Task: estimate the ωB97M-V/SMD//B3LYP-D4 result for the third intermediate in the aqueous cleavage of the Si-O bond of Si(OH)2F-OSiH3 (a cluster model of SiO2) by water (helped by NH4⁺) (3 further explicit waters, etchant at 1 mol/L, associative path; at this point: adduct).
Answer: Si-O Wiberg bond order (bond to the leaving group) 0.40, intrinsic atomic orbital charge on the central Si 1.93 e and intrinsic atomic orbital charge on the leaving O -0.87 e

Task: estimate the ωB97M-V/SMD//B3LYP-D4 result for the first intermediate in the aqueous cleavage of the Si-O bond of Si(OH)3-OH by HF2⁻ with NH4⁺ (3 further explicit waters, etchant at 1 mol/L, its parts already together, associative path; at this point: adduct).
Answer: Si-O Wiberg bond order (bond to the leaving group) 0.54, intrinsic atomic orbital charge on the central Si 1.92 e, intrinsic atomic orbital charge on the leaving O -0.87 e and Si-F Wiberg bond order (new bond) 0.48

Task: estimate the ωB97M-V/SMD//B3LYP-D4 result for the second transition state in the aqueous cleavage of the Si-O bond of Si(OH)3-OH by HF (2 further explicit waters, etchant at 1 mol/L, associative path; at this point: 2 H transfers).
Answer: Si-O Wiberg bond order (bond to the leaving group) 0.54, intrinsic atomic orbital charge on the central Si 1.92 e and intrinsic atomic orbital charge on the leaving O -0.89 e

Q: What does ωB97M-V/SMD//B3LYP-D4 give for the third transition state in the aqueous cleavage of the Si-O bond of SiF3-OSi(CH3)3 (a cluster model of a silylated oxide or low-k film) by OH⁻ (3 further explicit waters, etchant at 1 mol/L, associative path; at this point: 2 H transfers)?
A: The Si-O Wiberg bond order (bond to the leaving group) is 0.48, the intrinsic atomic orbital charge on the central Si is 1.92 e and the intrinsic atomic orbital charge on the leaving O is -0.94 e.